F diffusing outward at the Rh(110) surface, areal density 1.6 F atoms/nm², from the strongest binding site no more than 2.15 Å below the surface to the strongest one on it / RPBE on rescaled rev-vdW-DF2 geometries (remark: not checked against measurements; a host atom moved far off its site; the saddle leads to a state with a displaced host atom) / overall barrier (without zero-point energy) 0.32 eV
Si(100)-2×1 with the dangling bond of every dimer atom saturated by one H, etch step (*Si)2(*SiH)Si• + Br2(g) → (*Si)2(*SiH)SiBr + Br(g) (the dangling bond taking Br from Br2), 1.18 nm² surface cell / HSE06-D3(BJ)//r²SCAN+rVV10 with a CCSD(T) cluster correction (remark: this method missed its lab check on barriers; its electronic state is in doubt; no saddle was found; semilocal DFT tends to lower or remove radicals' barriers) / overall barrier (largest rise from any state to a later one, desorption included) 0.32 eV
H diffusion into the Ru(10-11) surface, 10.6 at./nm² of adsorbed H (7 per simulation cell), surface-to-subsurface migration of the weakest-bound atom between its most stable sites, final depth up to 2.15 Å, others as surface spectators / rev-vdW-DF2 (remark: not checked against measurements; the saddle leads to a state with another adatom moved) / overall barrier (without zero-point energy) 1.28 eV / zero-point correction to the barrier 0.06 eV / rate prefactor (300 °C) 8e+12 s⁻¹
(101) face of α-cristobalite (SiO2) bearing 4.9 single silanols (≡Si–OH) per square nanometre, reaction Sn-O-H* + LaCp3 → Sn-O-La(C5H5)2* + CpH (next cycle's ligand exchange; following O-H* + SnCl4 → O-SnCl3* + HCl and then O-SnCl3* + H2O → O-SnCl2(OH)* + HCl and then O-SnCl2(OH)* + H2O → O-SnCl(OH)2* + HCl and then O-SnCl(OH)2* + H2O → O-Sn(OH)3* + HCl; the grafted Sn is bonded to one O and one OH of the surface), 1.63 nm² supercell / r²SCAN+rVV10 (remark: this method missed its lab check on barriers; the path ends above the lowest product, and the step's own rise may be far lower; the starting surface has a lower form) / overall barrier (largest rise from any state to a later one, desorption included) 1.46 eV
inward diffusion of F at the Ir(111) surface, the most weakly bound atom of an adsorbed layer of 5.2 F atoms/nm² (3 per cell), with the others left on the surface, from its most stable site on the surface to that 2.15 to 4.3 Å deep / rev-vdW-DF2 (remark: not checked against measurements; metastable, as a structure with another adatom moved lies lower; the saddle leads to a state with a displaced host atom; the saddle leads to a state with another adatom moved) / overall barrier (without zero-point energy) 6.52 eV
NH2/NH-terminated β-Si3N4(0001) (6.0 and 6.0 nm⁻², respectively), reaction Si-N-H* + Ti(NMe2)4 → Si-N-Ti(NMe2)3* + HNMe2 (next cycle's ligand exchange; following N-H* + SiCl4 → N-SiCl3* + HCl and then N-SiCl3* + NH3 → N-SiCl2(NH2)* + HCl and then N-SiCl2(NH2)* + NH3 → N-SiCl(NH2)2* + HCl and then N-SiCl(NH2)2* + NH3 → N-Si(NH2)3* + HCl; the grafted Si is bonded to one NH of the surface), 1.50 nm² supercell / HSE06-D3(BJ)//r²SCAN+rVV10 with a ωB97M-V cluster correction (remark: r2SCAN+rVV10 missed its lab check on barriers; includes a rearrangement after desorption) / overall barrier (largest rise from any state to a later one, desorption included) 0.80 eV
hydroxylated β-Ga2O3(010), with 5.8 terminal OH and 5.8 bridging OH per nm², reaction O-H* + Hf(NMe2)4 → O-Hf(NMe2)3* + HNMe2 (first ligand exchange), 1.37 nm² cell / r²SCAN+rVV10 (remark: this method missed its lab check on barriers; a barrierless path may exist; a lower path may exist; a surface atom is also pulled from its site; other bonds change too; the path ends above the lowest product, and the step's own rise may be far lower) / overall barrier (largest rise from any state to a later one, desorption included) 0.96 eV
bare wz-ZnO(10-10) slab, etch step *OH + *OH → *O + H2O(g) (H2O forming from OH and a neighbouring OH; once the site has reacted with 2 HF), 1.34 nm² surface cell / rev-vdW-DF2//r²SCAN+rVV10 (remark: not checked against measurements; a better way to the gas may need less; a higher saddle may lie on the way; includes a rearrangement after desorption; the initial surface may have a lower form) / overall barrier (largest rise from any state to a later one, desorption included) 2.09 eV
hydroxylated ZrO2(-111) (monoclinic) bearing 2.3 terminal OH/nm², 2.3 bridging OH/nm² and 2.3 H2O/nm², etch step *Zr + *OH + HF(g) + H2O(g) → *Zr-F + H2O(g) + H2O(g) (HF turning OH into H2O, with H2O as the proton's relay), 1.33 nm² surface cell / rev-vdW-DF2//r²SCAN+rVV10 (remark: not checked against measurements; a better way to the gas may need less; no saddle was found; the barrier from the intact adsorbed state is unknown) / overall barrier (largest rise from any state to a later one, desorption included) 1.69 eV
InF3(01-12), ligand transfer F* + SiCl3(CH3) → Cl* + SiFCl2(CH3), which hands Cl to a top In atom (originally bonded to 6 F), 1.17 nm² cell / r²SCAN+rVV10 (remark: this method missed its lab check on barriers; a more strongly bound state lies off this path) / overall barrier (largest rise from any state to a later one, desorption included) 0.35 eV
LiF (100), ligand transfer F* + SiI4 → I* + SiFI3, which hands I to a top Li atom (originally bonded to 5 F), 1.18 nm² surface cell / r²SCAN+rVV10 (remark: this method missed its lab check on barriers; the product has a lower form) / overall barrier (largest rise from any state to a later one, desorption included) 1.69 eV
inward diffusion of F at the Si/Ti-terminated C54-TiSi2(131) surface, axes a < b < c, the most weakly bound atom of an adsorbed layer of 9.5 F atoms/nm² (7 per cell), with the others left on the surface, from its most stable site on the surface to that up to 2.15 Å deep / rev-vdW-DF2 (remark: not checked against measurements; metastable, as a structure with a displaced host atom lies lower; the saddle leads to a state with another adatom moved) / overall barrier (without zero-point energy) 3.15 eV
F diffusion into the Mo(100) surface, 10.1 at./nm² of adsorbed F (8 per simulation cell), surface-to-subsurface migration of the weakest-bound atom between its most stable sites, final depth up to 2.15 Å, others as surface spectators / BEEF-vdW on rescaled rev-vdW-DF2 geometries (remark: not checked against measurements; a lower route may have been missed; the saddle leads to a state with another adatom moved) / overall barrier (without zero-point energy) 4.24 eV
α-AlF3(01-12) at its fivefold site, ligand transfer F* + Ga(NMe2)3 → NMe2* + GaF(NMe2)2, which hands NMe2 to a top Al atom (originally bonded to 5 F), 1.92 nm² cell / rev-vdW-DF2//r²SCAN+rVV10 (remark: r2SCAN+rVV10 missed its lab check on barriers; a higher saddle may lie on the way; a lower path may exist; other bonds change too; the saddle may be that of another motion) / overall barrier (largest rise from any state to a later one, desorption included) 3.49 eV
β-ZrF4(-111), ligand transfer F* + AlCl(CH3)2 → CH3* + AlFCl(CH3), which hands CH3 to a top Zr atom (originally bonded to 6 F), 1.80 nm² cell / HSE06-D3(BJ)//r²SCAN+rVV10 (remark: r2SCAN+rVV10 missed its lab check on barriers; a higher saddle may lie on the way; a lower path may exist; a more strongly bound state lies off this path; the barrier may be largely the molecule's release from another site) / overall barrier (largest rise from any state to a later one, desorption included) 1.77 eV